First-principles data

When a Zn atom (bonded to 4 O; 2.83 Å from the defect) at interstitial H (charge +1; as a hydroxyl; nearest metals Zn at 2.4 Å, Zn at 2.5 Å, Zn at 2.7 Å, Zn at 2.8 Å and Ga at 3.1 Å) in amorphous indium gallium zinc oxide with an atomic ratio of In:Ga:Zn = 3:1:2 is calculated with r2SCAN (remark: such values missed their lab check; a learned potential made the glass), the zinc-67 quadrupolar coupling C_Q is -14.1 MHz and the η_Q is 0.81.
We ran r2SCAN on a Zn atom (bonded to 5 O; 3.94 Å from the defect) at an O vacancy (charge 0; the missing O was bonded to 1 Ga and 2 Zn; nearest metals Ga at 1.5 Å, Zn at 1.7 Å, Zn at 2.2 Å, Zn at 3.1 Å and Zn at 3.2 Å) in amorphous indium gallium zinc oxide with an atomic ratio of In:Ga:Zn = 1:1:4 (remark: such values missed their lab check; a learned potential made the glass) and found that its zinc-67 quadrupolar coupling C_Q is -27.8 MHz and its η_Q is 0.19.
We ran r2SCAN on a Zn atom (bonded to 3 O; 3.53 Å from the defect) at an O vacancy holding two H (charge 0; as two H on metals; the missing O was bonded to 4 Zn; nearest metals Zn at 2.0 Å, Zn at 2.1 Å, Zn at 2.4 Å, Zn at 2.8 Å and Zn at 2.9 Å) in amorphous Ga-Zn-O with Ga:Zn = 1:5 (remark: such values missed their lab check; a learned potential made the glass; includes a lasting rearrangement of the glass) and found that its zinc-67 quadrupolar coupling C_Q is 51.3 MHz and its η_Q is 0.18.
We ran HSE06 on r2SCAN geometries on a Zn atom (bonded to 4 O; to 3 O without the defect; 3.61 Å from the defect) at an O vacancy with one H 3.7 Å away (charge -1; as H on metal; the missing O was bonded to 2 Ga and 1 Zn; the metals nearest to the vacant site are Zn at 1.4 Å, In at 1.9 Å, Zn at 2.3 Å, Ga at 3.0 Å and Zn at 3.3 Å) in amorphous indium gallium zinc oxide with an atomic ratio of In:Ga:Zn = 1:1:2 (remark: such values missed their lab check; a learned potential made the glass; metals trap two of the electrons, and in HSE06 such forms are almost never as stable as charge +1) and found that its zinc-67 quadrupolar coupling C_Q is 28.8 MHz.
We ran LAK on r2SCAN geometries on a Zn atom (bonded to 4 O; 3.67 Å from the defect) at interstitial H (charge -1; as a hydroxyl; nearest metals In at 2.7 Å, In at 2.7 Å, In at 2.7 Å, In at 2.8 Å and Ga at 3.1 Å) in amorphous indium gallium zinc oxide with an atomic ratio of In:Ga:Zn = 3:1:1 (remark: such values missed their lab check; a learned potential made the glass; metals trap two of the electrons, and in HSE06 such forms are almost never as stable as charge +1; includes a lasting rearrangement of the glass) and found that its zinc-67 quadrupolar coupling C_Q is 12.6 MHz.
We ran r2SCAN on a Zn atom (neighbours O at 1.88, 1.98 and 2.08 Å; H at 1.60 Å; nearest metal Zn at 2.58 Å; 1.6 Å from the defect) at interstitial H (charge -1; as H on metal; nearest metals Zn at 1.6 Å, Zn at 1.7 Å, Zn at 3.2 Å, Zn at 3.2 Å and Zn at 3.2 Å) in amorphous In-Zn-O with In:Zn = 1:2 (remark: such values missed their lab check; a learned potential made the glass; usually not the lowest form at this charge; the sign means little, as η is near 1) and found that its zinc-67 quadrupolar coupling C_Q is 26.2 MHz and its η_Q is 0.96.
We ran LAK on r2SCAN geometries on a Zn atom (bonded to 4 O; 3.18 Å from the defect) at interstitial H (charge +1; as a hydroxyl; nearest metals Zn at 2.3 Å, Zn at 2.5 Å, In at 2.6 Å, In at 2.9 Å and Zn at 2.9 Å) in amorphous In-Zn-O with In:Zn = 1:3 (remark: such values missed their lab check; a learned potential made the glass; includes a lasting rearrangement of the glass) and found that its zinc-67 quadrupolar coupling C_Q is -10.0 MHz.
We ran r2SCAN on a Zn atom (bonded to 4 O at 1.94 to 2.02 Å) in amorphous Ga-Zn-O with Ga:Zn = 1:2 (pristine structure from quench run 6) (remark: such values missed their lab check; a learned potential made the glass) and found that its zinc-67 quadrupolar coupling C_Q is 28.6 MHz and its η_Q is 0.44.
We ran LAK on r2SCAN geometries on a Zn atom (bonded to 5 O; to 4 O without the defect; 2.58 Å from the defect) at an O vacancy (charge +2; the missing O was bonded to 2 In, 1 Ga and 1 Zn; nearest metals In at 2.1 Å, Ga at 2.2 Å, In at 2.3 Å, Zn at 2.6 Å and In at 3.2 Å) in amorphous indium gallium zinc oxide with an atomic ratio of In:Ga:Zn = 2:3:1 (remark: such values missed their lab check; a learned potential made the glass) and found that its zinc-67 quadrupolar coupling C_Q is 14.4 MHz.
We ran r2SCAN on a Zn atom (with a share of the trapped electrons; neighbours O at 1.92, 2.04 and 2.37 Å; nearest metal Ga at 2.51 Å; 3.38 Å from the defect) at interstitial H (charge -1; as a hydroxyl; nearest metals Zn at 2.5 Å, Ga at 2.5 Å, Zn at 2.5 Å, Ga at 2.6 Å and Ga at 3.0 Å) in amorphous Ga-Zn oxide (Ga:Zn = 1:1) (remark: such values missed their lab check; a learned potential made the glass; metals trap two of the electrons; includes a lasting rearrangement of the glass) and found that its zinc-67 quadrupolar coupling C_Q is 30.4 MHz and its η_Q is 0.78.
When a Zn atom (bonded to 5 O; to 4 O without the defect; 3.79 Å from the defect) at interstitial H (charge +1; as a hydroxyl; nearest metals Zn at 2.4 Å, In at 2.6 Å, In at 2.7 Å, In at 2.7 Å and Zn at 3.0 Å) in amorphous In-Zn oxide (In:Zn = 2:1) is calculated with LAK on r2SCAN geometries (remark: such values missed their lab check; a learned potential made the glass; includes a lasting rearrangement of the glass), the zinc-67 quadrupolar coupling C_Q is 20.2 MHz.
When a Zn atom (bonded to 3 O; to 4 O without the defect; 1.55 Å from the defect) at an O vacancy (charge 0; the missing O was bonded to 2 Ga and 2 Zn; nearest metals Zn at 1.5 Å, Ga at 1.5 Å, Zn at 2.3 Å, Ga at 2.3 Å and Ga at 3.5 Å) in amorphous indium gallium zinc oxide with an atomic ratio of In:Ga:Zn = 1:3:2 is calculated with LAK on r2SCAN geometries (remark: such values missed their lab check; a learned potential made the glass; the sign means little, as η is near 1), the zinc-67 quadrupolar coupling C_Q is 19.9 MHz.
When a Zn atom (bonded to 5 O at 1.99 to 2.20 Å) in amorphous indium gallium zinc oxide with an atomic ratio of In:Ga:Zn = 5:1:3 (pristine structure from quench run 5) is calculated with HSE06 on r2SCAN geometries (remark: such values missed their lab check; a learned potential made the glass; the sign means little, as η is near 1), the zinc-67 quadrupolar coupling C_Q is -18.1 MHz.
We ran LAK on r2SCAN geometries on a Zn atom (bonded to 4 O; 3.79 Å from the defect) at an O vacancy (charge +2; the missing O was bonded to 1 In and 2 Zn; nearest metals In at 2.1 Å, Zn at 2.3 Å, Zn at 2.4 Å, Zn at 3.1 Å and Zn at 3.1 Å) in amorphous In-Zn-O with In:Zn = 1:5 (remark: such values missed their lab check; a learned potential made the glass) and found that its zinc-67 quadrupolar coupling C_Q is 34.1 MHz.
We ran HSE06 on r2SCAN geometries on a Zn atom (bonded to 4 O at 1.90 to 2.06 Å) in amorphous Ga-Zn oxide (Ga:Zn = 2:1) (defect-free, quenched sample 8) (remark: such values missed their lab check; a learned potential made the glass; the sign means little, as η is near 1) and found that its zinc-67 quadrupolar coupling C_Q is -14.8 MHz.
We ran LAK on r2SCAN geometries on a Zn atom (bonded to 4 O; 3.34 Å from the defect) at an O vacancy (charge 0; the missing O was bonded to 1 In and 2 Ga; nearest metals Ga at 1.1 Å, Ga at 1.7 Å, In at 2.6 Å, In at 3.0 Å and Zn at 3.3 Å) in amorphous In-Ga-Zn oxide (In:Ga:Zn = 2:1:1) (remark: such values missed their lab check; a learned potential made the glass) and found that its zinc-67 quadrupolar coupling C_Q is -18.1 MHz.